First-principles data

| crystal | symmetry | system | functional | remark | result |
|---|---|---|---|---|---|
| monoclinic zirconium dioxide | - | O-vacancy-assisted migration of O-site S, path: the lowest for long-range travel within one plane, charge +2 | DFT (r2SCAN) | not checked against measurements | migration energy barrier 2.36 eV |
| titanium diboride | P6/mmm, no. 191 | vacancy-mediated migration of Si, substitutional on the Ti site, paired with V_Ti | DFT (r2SCAN) | not checked against measurements; an upper bound; activation energies built on it missed their lab check | in-plane migration barrier, (001) plane 4.85 eV; Em (3D), upper bound 9.08 eV; maximum saddle-point energy of the dopant-moving jumps, with the lowest dopant–vacancy pair as zero 0.13 eV |
| molybdenum phosphide | P6̄m2, no. 187 | migration of the Al interstitial | DFT (r2SCAN) | not checked against measurements | in-plane migration barrier, (001) plane 1.37 eV; 3D migration barrier 1.45 eV; highest saddle-point energy along the Al diffusion path relative to bulk Al 5.93 eV |
| vacant Si site on the Si-terminated (021) facet of HfSi₂ in the C49 structure | - | bulk-truncated surface | DFT (PBEsol) | the same calculation in r2SCAN missed its lab check on pure metals' adatoms; another, rearranged cut of this plane is lower; this ideal face wouldn't be stable in equilibrium | diffusion barrier Em along [100] 1.09 eV; diffusion activation energy Q = E_f + Em along [100], stoichiometric crystal at 300 °C 1.67 eV; migration barrier along [100] relative to the lowest metastable state on the path 0.89 eV; migration barrier perpendicular to [100] 1.81 eV; sum of formation and migration energies for diffusion across [100], stoichiometric composition at 300 °C 2.39 eV |
| hafnium nitride | Fm3̄m, no. 225 | vacancy-mediated migration of Co, substitutional on the N site, paired with V_N | RPBE on r2SCAN geometries | not checked against measurements; activation energies built on it missed their lab check | 3D migration barrier 2.77 eV; maximum saddle-point energy of the dopant-moving jumps, with the lowest dopant–vacancy pair as zero 2.77 eV |
| tantalum disilicide | P6₂22, no. 180 | vacancy-mediated migration of Ag, substitutional on the Ta site, paired with V_Ta | DFT (r2SCAN) | not checked against measurements; an upper bound; a lower path may be missing; activation energies built on it missed their lab check | 3D migration barrier 5.63 eV; maximum saddle-point energy of the dopant-moving jumps, with the lowest dopant–vacancy pair as zero 3.77 eV |
| nickel monosilicide | Pnma, no. 62 | migration of the Ti interstitial, cell setting with b < a < c | DFT (r2SCAN) | not checked against measurements | diffusion barrier along [010] 2.29 eV; in-plane migration barrier, (001) plane 2.37 eV; 3D migration barrier 2.41 eV; highest saddle-point energy along the Ti diffusion path relative to bulk Ti 4.10 eV; ΔE (true interstitial − most stable form, on a host atom's site) 1.33 eV; Em for the direct interstitial mechanism, solute never residing on a host site 0.96 eV |
| diffusion of the Al self-interstitial along the coincidence interface of IrAl(110) with Ta-terminated WC-type TaN(0001) | - | matched at 9:16 surface cells, rotated by 5.9°, TaN strained by -0.4% and -4.2% | RPBE | the same calculation in r2SCAN missed its lab check; an idealized interface | diffusion barrier along [001] 1.58 eV; diffusion barrier along [11̄0] 1.58 eV; excess migration barrier over bulk for the easiest direction 1.07 eV; migration barrier in the easiest direction minus the bulk's, plus the segregation energy -2.60 eV |
| nickel monoaluminide | Pm3̄m, no. 221 | vacancy-mediated migration of Ge, substitutional on the Al site, paired with V_Al | DFT (r2SCAN) | not checked against measurements; an upper bound; activation energies built on it missed their lab check | 3D migration barrier 2.10 eV; maximum saddle-point energy of the dopant-moving jumps, with the lowest dopant–vacancy pair as zero 1.58 eV |
| ZrAl | Cmcm, no. 63 | aluminum-on-zirconium-site plus zirconium monovacancy pair | DFT (r2SCAN) | this method missed its lab check on diffusion in compounds; its lowest form is Al vacancy plus 2 × Al on Zr's site; uses lower magnetic states in which it wasn't relaxed | migration barrier along the a axis 1.81 eV; sum of defect formation energy and migration barrier along a, stoichiometric crystal at 300 °C 5.82 eV; a-direction migration barrier Em (reference: lowest metastable intermediate on the path) 1.57 eV; ETS for migration along [100], with the unreconstructed defect as the energy zero 1.71 eV; migration energy Em (∥ c) 1.70 eV; activation enthalpy for diffusion parallel to c, ΔHf + ΔHm, at stoichiometry and 300 °C 5.70 eV |
| theta-aluminum oxide | C2/m, no. 12 | migration of the Ge interstitial, path: the lowest for long-range travel along one line, charge 0 | hybrid DFT (HSE06) | not checked against measurements | migration energy barrier 0.41 eV; migration volume ΔVm = ∂Em/∂P -1.2 Å3; biaxial strain sensitivity of the activation energy for migration, (001) plane, tension positive -19 meV/%; strain sensitivity of the diffusion (migration) barrier, ∂Em/∂ε, uniaxial stress along [100], tension positive -37 meV/% |
| cobalt disilicide | Fm3̄m, no. 225 | vacancy-mediated migration of Ru, substitutional on the Co site, paired with V_Co | DFT (r2SCAN) | not checked against measurements; an upper bound; activation energies built on it missed their lab check | 3D migration barrier 2.32 eV; maximum saddle-point energy of the dopant-moving jumps, with the lowest dopant–vacancy pair as zero 2.29 eV |
| sinoite (disilicon dinitride oxide) | - | migration of the H interstitial, path: the lowest for long-range travel along one line, charge +1 | DFT (PBEsol) | not checked against measurements | migration energy barrier 1.37 eV |
| silicon-I | - | Si-vacancy-assisted migration of Si-site Te, path: the lowest for long-range travel, charge 0 | hybrid DFT (HSE06) | a change of spin could lower the barrier | migration energy barrier 2.11 eV |
| wurtzite GaN | P63mc | Be migration by the vacancy mechanism, path: the lowest for long-range travel within one plane, on Ga's site, paired with a vacancy of Ga, charge -4 | DFT (PBEsol) | the pair may not be bound; not checked against measurements | migration energy barrier 1.99 eV |
| fcc Ir | Fm-3m | Ru migration by the vacancy mechanism, path: the lowest for long-range travel, on Ir's site, paired with a vacancy of Ir | DFT (PBEsol) | - | migration energy barrier 2.95 eV |
| Rh₂Si | Pnma, no. 62 | Si self-interstitial | RPBE | the same calculation in r2SCAN missed its lab check on diffusion in compounds | migration barrier along the a axis 0.69 eV; sum of defect formation energy and migration barrier along a, stoichiometric crystal at 300 °C 4.34 eV; a-direction migration barrier Em (reference: lowest metastable intermediate on the path) 0.46 eV; activation energy for migration along [010] 0.36 eV; activation energy for diffusion along b (formation + migration), stoichiometric crystal at 300 °C 4.01 eV; migration energy Em (∥ c) 0.96 eV |
| W2C | P-31m | Co migration by the vacancy mechanism, on W's site, paired with a vacancy of W | HSE06 on r2SCAN geometries | not checked against measurements; a lower path may be missing; a hybrid on so coarse a k-mesh is unreliable in a metal; activation energies built on it missed their lab check | diffusion barrier along [001] 2.68 eV |
| the Al adatom on Al-terminated P6/mmm Zr4Al3(0001) | - | ideal cut, lowest-energy termination | DFT (PBEsol) | the same calculation in r2SCAN missed its lab check on pure metals' adatoms; uses lower magnetic states in which it wasn't relaxed | migration energy barrier 0.72 eV; sum of formation and migration energies for diffusion, stoichiometric composition at 300 °C 2.11 eV |
| TiAlN₂ | I4₁/amd, no. 141 | vacancy-mediated migration of Cu, ordered compound, not a random alloy, X_N–V_N pair (X = migrating atom) | RPBE on r2SCAN geometries | not checked against measurements; activation energies built on it missed their lab check | 3D migration barrier 3.21 eV; maximum saddle-point energy of the dopant-moving jumps, with the lowest dopant–vacancy pair as zero 1.58 eV |
| diffusion of the Co vacancy along the coincidence interface of B20 CoSi(001) with TiN(001) | - | coincidence-site match of 4:9 surface cells, θ = 0°, TiN strain -2.4%, -2.4% | DFT (r2SCAN) | this method missed its lab check; an idealized interface; the host has moments that may be an artifact; not relaxed in its magnetic state; the interface was relaxed in a higher electronic state | diffusion barrier along [100] 2.29 eV; diffusion barrier along [010] 2.43 eV |
| titanium carbide | Fm3̄m, no. 225 | vacancy-mediated migration of Zn, substitutional on the C site, paired with V_C | optB86b-vdW on r2SCAN geometries | not checked against measurements; activation energies built on it missed their lab check | 3D migration barrier 2.86 eV; maximum saddle-point energy of the dopant-moving jumps, with the lowest dopant–vacancy pair as zero 1.71 eV |
| Al vacancy on Li-terminated L12 Al3Li(100) | - | lowest-energy displacement pattern found for the top atoms in the termination's own unit cell | DFT (PBEsol) | the same calculation in r2SCAN missed its lab check on pure metals' adatoms; this form of the face wouldn't be stable in equilibrium | migration energy barrier 0.58 eV |
| V_W on the bcc W(211) surface | - | larger supercell (165 sites), unreconstructed surface | DFT (PBEsol) | the same calculation in r2SCAN missed its lab check on pure metals' adatoms | diffusion barrier Em along [1̄11] 1.48 eV; migration barrier perpendicular to [1̄11] 2.20 eV |